Computed values

According to r2SCAN, an O atom (bonded to 2 Ga and 1 Zn; 3.24 Å from the defect) at interstitial H (charge +1; as a hydroxyl; nearest metals Zn at 2.6 Å, In at 2.6 Å, In at 2.7 Å, Ga at 3.3 Å and Ga at 3.6 Å) in low-density amorphous structure of InGaZnO₄ at 4.75 grams per cubic centimetre (remark: such values missed their lab check; a learned potential made the glass; includes a lasting rearrangement of the glass) has a ¹⁷O quadrupolar coupling constant C_Q of 5.88 MHz and an asymmetry parameter of the nuclear quadrupole interaction of 0.17.